Calculated properties

- Rh5Ge2Si (Pbam), (100) surface, 5.4 Å film: rev-vdW-DF2 work function 4.78 eV
- Au13Cu2 (P-1), (100) surface, 9.9 Å film: r2SCAN meta-GGA work function 5.02 eV
- Sc4Rh2NiGa (R-3m), (10-10) surface, 6.5 Å film: r2SCAN meta-GGA work function 3.37 eV
- ZrHf2Mg(110) surface (P4mm), t_film = 6.6 Å: SCAN+rVV10 work function 3.78 eV
- MgZr3N4 (I4/mmm), (100) surface, 11.3 Å film: DFT (PBEsol) work function 2.35 eV
- Au4BaAs2(100) surface (C2/m), t_film = 12.0 Å: AM05 work function 3.59 eV
- Al3Ga4Ag(010) surface (C2/m), t_film = 5.8 Å: optB88-vdW (remark: doubtful: the cells may differ in a second way, such as a distortion that only some of them made, so their differences needn't come from the stated change) work function 4.22 eV
- PtCuSb(110) surface (F-43m), t_film = 12.9 Å: AM05 work function 4.63 eV
- GaMg4Ba5, slab cut parallel to the (110) plane, ~9 Å slab cut parallel to the {110} planes of the cubic parent structure: SG4 work function 2.50 eV
- AuSrBa4(010) surface (P21/m), t_film = 8.4 Å: BLYP+D3(BJ) work function 0.46 eV
- L12 NbRu3 (Pm-3m), (311) surface, 7.0 Å film: SOGGA work function 4.31 eV
- Nb4Ta3(110) surface (I4/mmm), t_film = 9.3 Å: r²SCAN+SOC work function 4.72 eV
- Al4Ni2IrRu(11-20) surface (R-3m), t_film = 10.4 Å: SOGGA work function 4.90 eV
- SnPdBa(001) surface (P213), t_film = 10.6 Å: AM05 work function 2.79 eV
- HfAuIn (P-6m2), (11-20) surface, 9.3 Å film: HSE06 hybrid DFT work function 4.46 eV
- NiPt5GeSi2(010) surface (Amm2), t_film = 17.3 Å: HSE06 hybrid DFT (remark: doubtful) work function 5.04 eV
- AlNiPt2Co2, slab cut parallel to the (110) plane, ≈8 Å thick, Al → B substitution at the outermost Al sites: r2SCAN meta-GGA (remark: doubtful: this method may have relaxed the cell to another structure than the given one) work function 4.92 eV
- Pd4PtMg(100) surface (Cmmm), t_film = 3.9 Å: r2SCAN meta-GGA work function 4.71 eV
- Y2Pd2Cu3 (C2/m), (100) surface, 4.4 Å film: r2SCAN meta-GGA work function 3.18 eV
- Co5Ru2(0001) surface (R-3m), t_film = 14.2 Å: DFT (PBEsol) work function 5.33 eV
- Ca2MgPt2, (100) film, about 9 Å thick, with Ba for the outermost Ca: r2SCAN meta-GGA work function 2.16 eV
- NiRh2Mg(100) surface (I-4m2), t_film = 7.5 Å: HSE06 hybrid DFT work function 4.39 eV
- IrLaMgGe2(100) surface (I-4m2), t_film = 6.2 Å: HSE06 hybrid DFT work function 3.59 eV
- Ni2W(10-10) surface (P6/mmm), t_film = 10.5 Å: r2SCAN meta-GGA work function 4.86 eV